Calculated properties

LaCuPt₂Zn₂ (space group Cccm, #66) by rev-vdW-DF2 -> DOS within ~0.4 eV of E_F 0.428 states/eV per atom